{"formula": "RbCaICl2", "sg": "P4/mmm", "xc": "r2SCAN+rVV10", "field gradient Vzz (Cl) [×10²¹ V/m²]": 3.33, "field gradient's asymmetry (Cl)": 0.54, "quadrupole coupling size (Cl) [MHz]": 6.58, "highest NQR line (Cl) [MHz]": 3.45}
{"formula": "triclinic AlRuSi", "sg": "P-1, no. 2", "xc": "DFT-r2SCAN", "field gradient Vzz (Ru) [×10²¹ V/m²]": 5.09, "field gradient's asymmetry (Ru)": 0.29, "quadrupole coupling size (Ru) [MHz]": 56.6, "highest NQR line (Ru) [MHz]": 16.7, "field gradient Vzz (Al) [×10²¹ V/m²]": 1.62, "field gradient's asymmetry (Al)": 0.87}
{"formula": "monoclinic MoLiKO₄", "sg": "Cc, no. 9", "xc": "DFT-r2SCAN", "field gradient Vzz (K) [×10²¹ V/m²]": 1.19, "field gradient's asymmetry (K)": 0.26, "quadrupole coupling size (K) [MHz]": 1.73, "highest NQR line (K) [MHz]": 0.877, "field gradient Vzz (Li) [×10²¹ V/m²]": -0.06, "field gradient's asymmetry (Li)": 0.18}
{"formula": "tetragonal InLa₂F₂", "sg": "I4/mmm, no. 139", "xc": "DFT-r2SCAN", "field gradient Vzz (La) [×10²¹ V/m²]": -2.26, "field gradient's asymmetry (La)": 0.00, "quadrupole coupling size (La) [MHz]": 11.3, "highest NQR line (La) [MHz]": 2.41, "field gradient Vzz (In) [×10²¹ V/m²]": -14.1, "field gradient's asymmetry (In)": 0.00}
{"formula": "trigonal Th₂CeO₆", "sg": "P-3m1, no. 164", "xc": "DFT-r2SCAN", "field gradient Vzz (Ce) [×10²¹ V/m²]": -2.43, "field gradient's asymmetry (Ce)": 0.00, "field gradient Vzz (Th) [×10²¹ V/m²]": 1.78, "field gradient's asymmetry (Th)": 0.00, "quadrupole coupling size (Th) [MHz]": 134, "highest NQR line (Th) [MHz]": 40.1}
{"formula": "Cs2Hg2SnCl4", "sg": "I4/mmm", "xc": "r2SCAN+rVV10", "field gradient Vzz (Cl) [×10²¹ V/m²]": 6.25, "field gradient's asymmetry (Cl)": 0.10, "quadrupole coupling size (Cl) [MHz]": 12.3, "highest NQR line (Cl) [MHz]": 6.18}
{"formula": "rhombohedral Tc₃LaO₁₂", "sg": "R3c, no. 161", "xc": "DFT-r2SCAN", "field gradient Vzz (La) [×10²¹ V/m²]": -7.96, "field gradient's asymmetry (La)": 0.00, "quadrupole coupling size (La) [MHz]": 39.7, "highest NQR line (La) [MHz]": 8.50, "field gradient Vzz (Tc) [×10²¹ V/m²]": 7.58, "field gradient's asymmetry (Tc)": 0.40}
{"formula": "orthorhombic RuOBrCl", "sg": "Imm2, no. 44", "xc": "r2SCAN+rVV10", "field gradient Vzz (Ru) [×10²¹ V/m²]": -8.83, "field gradient's asymmetry (Ru)": 0.20, "quadrupole coupling size (Ru) [MHz]": 98.2, "highest NQR line (Ru) [MHz]": 29.2, "field gradient Vzz (O) [×10²¹ V/m²]": 2.99, "field gradient's asymmetry (O)": 0.05}
{"formula": "Sc2ZrAu6", "sg": "C2/m", "xc": "DFT-r2SCAN", "field gradient Vzz (Sc) [×10²¹ V/m²]": 0.82, "field gradient's asymmetry (Sc)": 0.41, "quadrupole coupling size (Sc) [MHz]": 4.34, "highest NQR line (Sc) [MHz]": 0.913, "field gradient Vzz (Zr) [×10²¹ V/m²]": 2.45, "field gradient's asymmetry (Zr)": 0.94}
{"formula": "orthorhombic Sn₂AlAu₂", "sg": "Cmc2₁, no. 36", "xc": "DFT-r2SCAN", "field gradient Vzz (Al) [×10²¹ V/m²]": -3.47, "field gradient's asymmetry (Al)": 0.37, "quadrupole coupling size (Al) [MHz]": 12.3, "highest NQR line (Al) [MHz]": 3.60}
{"formula": "monoclinic CaGe₂VO₆", "sg": "C2/c, no. 15", "xc": "r2SCAN+U", "field gradient Vzz (Ca) [×10²¹ V/m²]": -2.80, "field gradient's asymmetry (Ca)": 0.75, "quadrupole coupling size (Ca) [MHz]": 2.77, "highest NQR line (Ca) [MHz]": 0.558, "field gradient Vzz (Ge) [×10²¹ V/m²]": -11.3, "field gradient's asymmetry (Ge)": 0.59}
{"formula": "AuAsTe", "sg": "Pca21", "xc": "r2SCAN+rVV10", "field gradient Vzz (As) [×10²¹ V/m²]": 15.0, "field gradient's asymmetry (As)": 0.61, "quadrupole coupling size (As) [MHz]": 113, "highest NQR line (As) [MHz]": 59.9, "field gradient Vzz (Te) [×10²¹ V/m²]": -27.4, "field gradient's asymmetry (Te)": 0.64}
{"formula": "monoclinic BiAuCa₄", "sg": "P2₁/m, no. 11", "xc": "DFT-r2SCAN", "field gradient Vzz (Bi) [×10²¹ V/m²]": -14.3, "field gradient's asymmetry (Bi)": 0.46, "quadrupole coupling size (Bi) [MHz]": 145, "highest NQR line (Bi) [MHz]": 23.8}
{"formula": "tetragonal PdHgRb₂Cl₆", "sg": "I4/mmm, no. 139", "xc": "r2SCAN+rVV10", "field gradient Vzz (Rb) [×10²¹ V/m²]": -0.23, "field gradient's asymmetry (Rb)": 0.00, "quadrupole coupling size (Rb) [MHz]": 0.730, "highest NQR line (Rb) [MHz]": 0.365}
{"formula": "Re3S4Br", "sg": "P21/c", "xc": "DFT-r2SCAN", "field gradient Vzz (Br) [×10²¹ V/m²]": 35.7, "field gradient's asymmetry (Br)": 0.86, "quadrupole coupling size (Br) [MHz]": 266, "highest NQR line (Br) [MHz]": 149}
{"formula": "rhombohedral VAg₇F₁₂", "sg": "R-3, no. 148", "xc": "DFT-r2SCAN", "field gradient Vzz (V) [×10²¹ V/m²]": 1.76, "field gradient's asymmetry (V)": 0.00, "quadrupole coupling size (V) [MHz]": 2.21, "highest NQR line (V) [MHz]": 0.473}